First-principles data

formula & case & method & remark & forward barrier E_a,fwd, referenced to the adsorbed reactant [eV] \\
\hline
reaction Ru(cymene)(chd)* → Ru(chd)* + cymene* on Ru(10-15) precovered with 5.9 O per nm² & 1.69 nm² cell, chd: 1,3-cyclohexadiene, cymene: p-cymene & RPBE//rev-vdW-DF2 & the layer rearranges into a higher form than its reference, and a lower one may exist; an adsorbate's ring lies on the surface, and has nearly left its metal; an adsorbed state may be short-lived; it may split as it lands; the barrier may be far too high, as the path may not begin at the reactant's lowest pose; the search may have missed a lower arrangement of the layer; the path may rise further; only an estimate, as no saddle converged; the reactant is unbound in this method, so this means little & 0.35 \\